Simulation summary

crystal; system; theory; result
MoF₆ adsorbed on Ru(0001) bearing a monolayer H overlayer in fcc hollows; intact molecule, surface coverage 0.99 nm^-2; r²SCAN+rVV10; "shortest nonbonded distance from adsorbate F to surface Ru 3.20 Å; largest change in Mo-F bond length on adsorption 0.030 Å"
octafluorocyclobutane adsorbed on bare RuAl(110); intact molecule, surface coverage 1.00 nm^-2; r²SCAN+rVV10; shortest nonbonded distance from adsorbate F to surface Ru 2.98 Å